Computed values

## LaGaAsBi (C2221)
PBEsol results
remark: doubtful
density of states within about 0.2 eV of the Fermi level: 0.050 states/eV per atom